InS (space group P6_3/mmc, hexagonal) | r²SCAN+rVV10 | magnetic moment per atom: 0.00 μ_B/atom
AlGaCo (space group P4mm, tetragonal) | r2SCAN | magnetic moment per atom: 0.00 μ_B/atom